DFT results

Formula, Symmetry, Case, Functional, Remark, γ_surf [J/m²]
Ti3Ta2C4, C2/m, "(0 0 1) facet, 19.6 Å slab", vdW-DF-C09, doubtful: it includes the strain energy of another functional's geometry, 3.15
Sc2Pt2In, P4/mbm, "(1 0 0) facet, 11.3 Å slab", LDA, doubtful: it includes the strain energy of another functional's geometry, 1.80
CaPb2Te3, P-3m1, "(10-10) facet, 11.8 Å slab", PET-MAD-S 1.6 (machine-learned potential), -, 0.47
Co4ZnGa3, R-3m, "(11-20) facet, 4.0 Å slab", HSE06, doubtful: it includes the strain energy of another functional's geometry, 0.72